Within TM, Ba₂TaO₄ [I4/mmm] is found to have a calculated band gap of 0.0 eV.

C6H3Cl3 [C2/c] (-0.8% biaxial strain in the (001) plane) was studied in r²SCAN+D3(BJ), where its volume equals 14 Å³/atom.

Co₃Ni₃Ru₂ [Pmmm] was studied in DFT (PBEsol), where its density equals 10.47 g cm⁻³, its mean nearest-neighbour (NN) spacing equals 2.491 Å, its a-axis lattice constant equals 3.513 Å, its b equals 3.533 Å, its c-axis lattice parameter equals 7.096 Å and its ⟨d_NN⟩ (Ru site, 12-fold coordination) equals 2.497 Å.

Within r2SCAN meta-GGA, CaAsP [Pna2₁] is found to have an electron band mass of 0.79 m0.

Within BEEF-vdW, WReS₂Te₂ [Cm] is found to have a volume of 23 Å³/atom.

TiVCSi [P-3m1] (-2.4% uniaxial strain along [0001]) was studied in HSE12s, where its electronic density of states near the Fermi level (within about 0.2 eV) equals 0.316 states/eV per atom, its strain energy E_s equals 6.488 meV per atom and its uniaxial stress (tension positive) equals -7.490 GPa.

Within r2SCAN meta-GGA, MnFe₃Ni₁₂ [P4/mmm] is found to have a S-wave velocity of the polycrystalline material of 3.524 km/s and a Debye temperature derived from elastic moduli of 526.4 K.

BaCaAsH [P6₃mc] (same cell size and shape as BaCaPH) was studied in HSE06 hybrid DFT, where its calculated band gap equals 2.4 eV.

C₁₂H₁₄Ru [P2₁2₁2₁] (P = 1.5 GPa) was studied in HSE06+D3(BJ), where its calculated band gap equals 4.1 eV.

Within r2SCAN meta-GGA, PtPd₃P [C2/m] is found to have a calculated band gap of 0.0 eV.

Within DFT-LDA, CdAg4As2 [R-3m] is found to have an electronic density of states near the Fermi level (within about 0.2 eV) of 0.206 states/eV per atom.

K₂CeAg₂S₄ [C2/m] (uniaxially strained by -4.5% along [001]) was studied in r2SCAN meta-GGA, where its first-shell Ce bond distance (max.) equals 2.776 Å and its average lateral strain equals 1.152 %.